According to r2SCAN+rVV10, hexagonal BaIn2P2 (space group #194) (at 300 K) has a cubic forces at classical thermal displacements percent of harmonic of 19, a four phonon percent of heat carrying phonons scattering of 9 and a tunnelling percent of conductivity of 1. At the DFT (r2SCAN) level, orthorhombic PbAl2O4 (lead aluminate) (space group #40) (at 600 K) shows a cubic forces at classical thermal displacements percent of harmonic of 21, a four phonon percent of heat carrying phonons scattering of 29 and a tunnelling percent of conductivity of 40.